DFT results

Crystal & Space group & Functional & Energy release (−ΔE) on reactive uptake of N$_{2}$ [eV per molecule] & First-step N$_{2}$ uptake by mass [%] \\
\hline
LiPt2Al & P4/mmm & r²SCAN & 1.68 & 3.3 \\
SrSn & Cmcm & r²SCAN & 0.61 & 4.5 \\
orthorhombic MnCoAs & Pnma & r²SCAN & 1.19 & 7.4 \\
orthorhombic Zr$_{2}$Ir$_{3}$Pt$_{3}$ & Pmmm & r²SCAN & 1.51 & 1.4 \\